Simulation summary

[MS2] tetragonal AgCl2Li(110) surface (P4/mmm), 8.0 Å film (remark: doubtful: it includes the strain energy of another functional's geometry): surface formation energy = 0.12 J/m^2